Task: estimate the r2SCAN result for a (110)-oriented surface of Sr5MgIn4 [No. 123] (11.4 Å slab).
Answer: nearest-neighbor distance averaged over all atoms 3.440 Å, slab thickness between the outermost nuclei 9.184 Å and closest atom–atom distance 3.395 Å

Q: What does MACE-MPA-0 (machine-learned potential) give for a neutral missing Ni atom (site 3 of 3) in Ni8In2Bi [No. 123] (vs. pure elements, 44 atoms/cell)?
A: The formation enthalpy is 0.4 eV.

Task: estimate the LDA result for Sn2GeSe4 [No. 12].
Answer: formation energy from the elements -0.3 eV atom⁻¹

Q: What does HSE06 give for a Ru-on-Bi substitution (site 2 of 2) in BiTaO4 (bismuth tantalate) [No. 2] (site fraction 1/4)?
A: The substitutional energy is 2.2 eV.

Task: estimate the HSE06 result for a (100)-oriented surface of Sc2MnRh3 [No. 65] (6.5 Å slab) (remark: doubtful: it includes the strain energy of another functional's geometry).
Answer: E_surf 1.9 J/m²

Task: estimate the r2SCAN result for a neutral missing Zn atom (site 2 of 2) in MgSnZn2O4 [No. 8] (periodic cell with 32 atoms).
Answer: avg. 1NN radial relaxation around the defect (+ outward, − inward) 0.077 Å and largest host-atom relaxation distance 1.369 Å

Q: What does r2SCAN+D3(BJ) give for a sheet of CdI2-type CaI2 [P-3m1] (4 layers)?
A: The cleavage energy Ecl is 0.2 J/m².

Task: estimate the r2SCAN result for a (010)-oriented surface of IrBiSe [No. 14] (9.5 Å slab).
Answer: nearest-neighbor distance averaged over all atoms 2.529 Å, slab thickness between the outermost nuclei 8.199 Å and closest atom–atom distance 2.377 Å

Q: What does PBEsol give for Y4Ga2N [No. 139]?
A: The volume is 23 Å³ per atom.

Task: estimate the HSE06 result for TaCoTe5 [No. 63] (remark: doubtful: it includes the strain energy of another functional's geometry).
Answer: formation energy from the elements -0.3 eV atom⁻¹

Q: What does HSE12 give for a (11-20)-oriented surface of In5N4P [No. 160] (7.2 Å slab)?
A: The IP is 5.6 eV.

Task: estimate the PBEsol+DMFT result for Ba2VO4 [No. 69].
Answer: maximum dynamically screened moment of a d shell in the paramagnetic state 0.943 μ_B, largest equal-time local magnetic moment of any d shell 1.565 μ_B and effective mass enhancement 6.390

Q: What does r2SCAN+rVV10 give for an In-on-Sn substitution in Sn2WMo2S10 [No. 1] (site fraction 1/4)?
A: The lattice constant a is 5.699 Å, the unit-cell edge length b is 6.436 Å, the c lattice constant is 9.125 Å, the average nearest-neighbor distance at the 6-coordinate dopant site is 2.646 Å and the per-atom volume change ΔV/V0 is -0.178 %.

Q: What does MACE-MPA-0 (machine-learned potential) give for a (10-11)-oriented surface of Au2Ni3Sn2 [No. 166] (11.0 Å slab)?
A: The E_surf is 1.0 J/m².

Task: estimate the mBEEF result for a (110)-oriented surface of MgZrPdCu [No. 216] (11.3 Å slab).
Answer: work function φ 3.8 eV

Q: What does r2SCAN give for Zr4Ti4Cu3Ag [No. 8]?
A: The volume is 18 Å³ per atom.

Q: What does HSE06 give for a slab cut parallel to the (001) plane of Co2Pt (roughly 11 Å in thickness, outermost Co sites occupied by Fe)?
A: The work function φ is 4.7 eV.

Task: estimate the r2SCAN result for a (010)-oriented surface of PdZn5 [No. 65] (17.3 Å slab).
Answer: E_surf 1.3 J/m²

Q: What does HSE06 give for a slab cut parallel to the (100) plane of RhPdAs (~8 Å thick, indexed on the ordered crystal's axes, outermost Rh replaced by Co)?
A: The DOS near EF (about ±0.2 eV) is 0.294 states/eV per atom, the near-EF spin polarization is 16.31 % and the max. atomic spin moment ms is 2.026 μ_B.

Q: What does LDA give for a (001)-oriented surface of TiSiGe [No. 13] (4.2 Å slab)?
A: The DOS near EF (about ±0.2 eV) is 0.581 states/eV per atom.

Q: What does r2SCAN+D3(BJ) give for the (11-20) surface of ZnGaAsS [R3m] (13.7 Å film)?
A: The IP is 5.5 eV.

Q: What does r2SCAN+rVV10 give for a neutral missing Ni atom (site 2 of 3) in YHf2Ni9 [No. 12] (vs. pure elements, 36 atoms/cell) (remark: doubtful: it includes the strain energy of another functional's geometry)?
A: The formation enthalpy is 1.1 eV.

Task: estimate the r2SCAN+SOC result for a neutral Cu vacancy in Pt3CuAl2 [P4/mmm] (24-atom cell).
Answer: DOS near EF (about ±0.4 eV) 0.295 states/eV per atom

Q: What does r2SCAN+rVV10 give for a Zn-on-Ge substitution in chalcopyrite cadmium germanium phosphide (site fraction 1/8)?
A: The substitutional energy is 1.2 eV.

Task: estimate the r2SCAN result for Ta4MoVC6 [C2/m].
Answer: closest atom–atom distance 2.157 Å

Task: estimate the r2SCAN result for MgZnSiO4 [No. 8].
Answer: lattice constant a 10.15 Å, unit-cell edge length b 6.002 Å, c lattice constant 7.029 Å, D_calc 3.878 g/cm3, nearest-neighbor distance averaged over all atoms 1.731 Å and angle β between the conventional lattice vectors a and c 133.4 deg

Q: What does HSE12s give for a (11-20)-oriented surface of Mg2Ni3In [No. 194] (7.6 Å slab) (remark: doubtful: it includes the strain energy of another functional's geometry)?
A: The E_surf is 1.2 J/m².

Task: estimate the HISS result for a (110)-oriented surface of Mo4Cr [No. 87] (9.7 Å slab).
Answer: DOS near EF (about ±0.2 eV) 0.616 states/eV per atom

Task: estimate the SOGGA result for MnVSb2O8 [No. 65].
Answer: DOS near EF (about ±0.4 eV) 0.375 states/eV per atom, near-EF spin polarization 85.76 % and max. atomic spin moment ms 3.943 μ_B

Q: What does PBEsol give for MgHg2SSe2 [No. 36]?
A: The polycrystalline transverse sound velocity is 1.510 km s⁻¹ and the elastic-constant Debye temperature TD is 169.8 K.

Q: What does r2SCAN give for Nb3GeC [No. 63]?
A: The DOS near EF (about ±0.4 eV) is 0.414 states/eV per atom.

Task: estimate the PET-OMat-S (machine-learned potential) result for a (11-20)-oriented surface of LaIrAs2 [No. 166] (6.1 Å slab).
Answer: E_surf 1.0 J/m²